Simulation summary

C5H5CuN3O6 (space group C2/c); r2SCAN+rVV10; hole mass (at 3° from c): 33 m_e